Calculations on the (22-45)[1-100] symmetric tilt grain boundary in hcp Zr with DFT-r2SCAN (remark: r2SCAN puts another bulk phase lower; may depend on the cell's size; the boundary is a wide layer) yield a radius of the largest interstitial hole, to the nearest nucleus of 2.27 Å. With DFT-r2SCAN, we obtain for the (323) twin boundary in C11b MoSi2 a radius of the largest interstitial hole, to the nearest nucleus of 2.05 Å. Calculations on the Σ51 (772)[1-10] symmetric tilt grain boundary in bcc Nb with DFT-r2SCAN (remark: may depend on the cell's size) yield a radius of the largest interstitial hole, to the nearest nucleus of 2.18 Å. With DFT-r2SCAN, we obtain for the asymmetric 52.2° grain boundary (5 -11 3)/(-5 -9 7) (Σ31) in fluorite CoSi2 (remark: may depend on the cell's size) a radius of the largest interstitial hole, to the nearest nucleus of 2.28 Å. Calculations on the Σ55 (756)[11-2] symmetric tilt grain boundary in bcc W with DFT-r2SCAN yield a radius of the largest interstitial hole, to the nearest nucleus of 2.25 Å. With DFT-r2SCAN, we obtain for the Σ53 (950)[001] symmetric tilt grain boundary in fcc Cu a radius of the largest interstitial hole, to the nearest nucleus of 2.03 Å. Calculations on the beta-Sn twin boundary with twin plane (312) with DFT-r2SCAN (remark: r2SCAN puts another bulk phase lower; may depend on the cell's size) yield a radius of the largest interstitial hole, to the nearest nucleus of 2.71 Å. With DFT-r2SCAN, we obtain for the Σ83 (735)[11-2] symmetric tilt grain boundary in CsCl-type RhAl a radius of the largest interstitial hole, to the nearest nucleus of 2.20 Å. With DFT-r2SCAN, we obtain for the Σ11 (441)/(-2-25)[1-10] asymmetric tilt grain boundary in fcc Ir a radius of the largest interstitial hole, to the nearest nucleus of 2.11 Å. With DFT-r2SCAN, we obtain for the Σ15 (5-12)[11-2] symmetric tilt grain boundary in fcc Ag a radius of the largest interstitial hole, to the nearest nucleus of 2.45 Å. With DFT-r2SCAN, we obtain for the (031) twin boundary in C54 TiSi2 (with a the shortest axis and c the longest) a radius of the largest interstitial hole, to the nearest nucleus of 1.95 Å. Calculations on the twin boundary on (10-11) in WC-type TaN with DFT-r2SCAN yield a radius of the largest interstitial hole, to the nearest nucleus of 2.07 Å. Calculations on the Σ11 (332)[1-10] symmetric tilt grain boundary in CsCl-type RuAl with DFT-r2SCAN yield a radius of the largest interstitial hole, to the nearest nucleus of 2.01 Å. Calculations on the Σ13 (431)[-111] symmetric tilt grain boundary in diamond-cubic C with DFT-r2SCAN yield a radius of the largest interstitial hole, to the nearest nucleus of 1.80 Å. Calculations on the Σ17 (223) twin boundary in B20 CoSi with DFT-r2SCAN (remark: r2SCAN probably overstates its magnetism; a lower structure may exist) yield a radius of the largest interstitial hole, to the nearest nucleus of 2.10 Å. Calculations on the asymmetric 48° grain boundary (0 -1 0)/(3 -2 0) in δ-Ni2Si with DFT-r2SCAN (remark: may depend on the cell's size) yield a radius of the largest interstitial hole, to the nearest nucleus of 2.00 Å. With DFT-r2SCAN, we obtain for the (30-32) TB in WC (WC type) a radius of the largest interstitial hole, to the nearest nucleus of 1.96 Å. Calculations on the Σ51 (551)[1-10] symmetric tilt grain boundary in CsCl-type IrAl with DFT-r2SCAN yield a radius of the largest interstitial hole, to the nearest nucleus of 2.23 Å. With DFT-r2SCAN, we obtain for CSL Σ3 asymmetric tilt grain boundary (11 11 -7)/(-1 -1 17), common axis [1-10], in fcc aluminum (remark: a lower structure may exist) a radius of the largest interstitial hole, to the nearest nucleus of 2.14 Å. With DFT-r2SCAN, we obtain for the asymmetric 43.2° grain boundary (5 -8 4)/(-10 -2 1) (Σ35) in fluorite PtAl2 (remark: may depend on the cell's size) a radius of the largest interstitial hole, to the nearest nucleus of 2.56 Å. Calculations on the MnP-type NiSi 113° (-1 0 2)/(0 2 -1) asymmetric GB with DFT-r2SCAN yield a radius of the largest interstitial hole, to the nearest nucleus of 2.19 Å. With DFT-r2SCAN, we obtain for the Σ7 (321)[-111] symmetric tilt grain boundary in fluorite NiSi2 a radius of the largest interstitial hole, to the nearest nucleus of 2.37 Å. With DFT-r2SCAN, we obtain for the Σ3 (11-1)/(-1-15)[1-10] asymmetric tilt grain boundary in L12 Al3Sc a radius of the largest interstitial hole, to the nearest nucleus of 2.20 Å. With DFT-r2SCAN, we obtain for the Sigma 17 (334)[1-10] symmetrical tilt GB in TiN with the NaCl structure a radius of the largest interstitial hole, to the nearest nucleus of 1.98 Å. Calculations on the asymmetric 80° grain boundary (5 1 2)/(1 -1 -10) in Os2Al3-type Ru2Al3 with DFT-r2SCAN yield a radius of the largest interstitial hole, to the nearest nucleus of 2.24 Å. With DFT-r2SCAN, we obtain for the asymmetric 55° grain boundary (-11 7 4 1)/(-3 4 -1 -6) in hcp Ru a radius of the largest interstitial hole, to the nearest nucleus of 2.15 Å. Calculations on the 38.2° [111] asymmetric tilt grain boundary (0 1 -1)/(-5 8 -3) in fcc Rh with DFT-r2SCAN yield a radius of the largest interstitial hole, to the nearest nucleus of 2.15 Å. Calculations on the (213) twin boundary in θ-CuAl2 with DFT-r2SCAN (remark: may depend on the cell's size) yield a radius of the largest interstitial hole, to the nearest nucleus of 2.19 Å. With DFT-r2SCAN, we obtain for the MnP-type RhSi 42° (5 -1 2)/(2 -1 -1) asymmetric GB (remark: a lower structure may exist) a radius of the largest interstitial hole, to the nearest nucleus of 2.39 Å. With DFT-r2SCAN, we obtain for the Σ5 (001) twist grain boundary in rock-salt MgO a radius of the largest interstitial hole, to the nearest nucleus of 2.22 Å. Calculations on the asymmetric 52.2° grain boundary (3 -4 0)/(2 -11 10) (Σ75) in fcc Au with DFT-r2SCAN (remark: may depend on the cell's size) yield a radius of the largest interstitial hole, to the nearest nucleus of 2.32 Å. Calculations on the asymmetric 45.0° tilt grain boundary about [110], (-2 2 7)/(-5 5 3) in CsCl-type NiAl with DFT-r2SCAN yield a radius of the largest interstitial hole, to the nearest nucleus of 2.05 Å.